Q: What does r2SCAN+D4 give for AsCa2F [Pmmn]?
A: The mean electronic relative permittivity is 5.843 and the long-wavelength refractive index (mean over directions) is 2.417.

Q: What does r2SCAN+rVV10 give for HfMgPd2 [Fm-3m]?
A: The formation energy is -0.7 eV per atom.

Q: What does revPBE0 give for Ga3N4Y [R3m]?
A: The calculated smallest direct gap is 3.248 eV.

Q: What does r2SCAN+rVV10 give for 2H-MoTe2 [P63/mmc] (biaxially strained by -3% in the (0001) plane, cell otherwise fixed)?
A: The energy relative to the unstrained cell is 25.36 meV/atom and the mean in-plane stress, positive in tension is -5.447 GPa.

Q: What does PET-OMat-S (machine-learned potential) give for RuSi2Zr [R-3m] (in the unit cell of ZrCoSi2) (remark: without LO-TO splitting)?
A: The highest zone-center phonon frequency is 434 cm⁻¹.

Task: estimate the PBEsol+D3(BJ)-ATM result for CsRbTe [P4/nmm] ((001)-plane biaxial strain: -1.5%).
Answer: energy relative to the unstrained cell 1.443 meV/atom and mean in-plane stress, positive in tension -0.309 GPa

Task: estimate the DFT-r2SCAN result for Ag3Ni3O4 [R-3m].
Answer: density 6.473 g/cm³, mean distance to the nearest neighbour 1.913 Å, lattice constant a 6.074 Å, lattice constant c 13.58 Å and mean distance from the Ni site to its 2 nearest neighbours 1.808 Å

Q: What does DFT-r2SCAN give for Cu2I4Zn [I-42m]?
A: The mean electron effective mass is 0.27 electron masses.

Task: estimate the DFT-r2SCAN result for CuPt2 [C2/c].
Answer: mean distance from the Pt site to its 12 nearest neighbours 2.720 Å

Q: What does DFT-HSE06 give for Na2AgRhCl6 [R3]?
A: The density is 3.053 g/cm³, the mean distance to the nearest neighbour is 2.472 Å, the lattice constant a is 6.722 Å, the lattice constant c is 19.58 Å and the mean distance from the Ag site to its 6 nearest neighbours is 2.814 Å.

Q: What does DFT-PBEsol give for AlCuNi [Cmcm] ((010)-plane biaxial strain: -2.4%) (remark: without LO-TO splitting)?
A: The highest zone-center phonon frequency is 379 cm⁻¹.

Q: What does DFT-r2SCAN give for O4SiZr [P4/nbm]?
A: The lowest optical phonon at the zone centre (negative if imaginary) is 166.1 cm⁻¹, the mean lattice thermal conductivity at 300 K is 15.89 W/(m K), the lattice thermal conductivity across the c axis at 300 K is 14.02 W/(m K), the lattice thermal conductivity along the c axis at 300 K is 19.62 W/(m K) and the mean lattice thermal conductivity at 300 K with a single isotope of each element is 16.27 W/(m K).
Experiment gives O4SiZr (zircon, I41/amd) a thermal conductivity of 5.02 W/(m K) (ceramic, 298 K), a thermal conductivity of 0.0401 W/(cm K), or 4.01 W/(m K) (single crystal, in the basal plane, 318.7 K, natural crystal with some impurity) and a thermal conductivity of 4.05 W/(m K) (single crystal, along c, 311 K, natural mineral, high vacuum apparatus).

Task: estimate the SevenNet-l3i5 (machine-learned potential) result for Mg2CdZnS4 [R3m].
Answer: formation energy -1.1 eV per atom

Task: estimate the CHGNet 0.3.0 (machine-learned potential) result for GeCu2O4 [Fddd] (-1% biaxial strain in the (110) plane).
Answer: energy relative to the unstrained cell 0.595 meV/atom and mean in-plane stress, positive in tension -0.757 GPa

Task: estimate the DFT-PBEsol result for BaSO4 [Cmcm].
Answer: bulk modulus 48 GPa
When BaSO4 (orthorhombic, Pnma) is measured, the bulk modulus is 52.9 GPa (single crystal, 288 K, Reuss value from single-crystal elastic constants).

Q: What does MS-B86bl give for Sc2WN4 [Fddd]?
A: The formation energy is -1.0 eV per atom.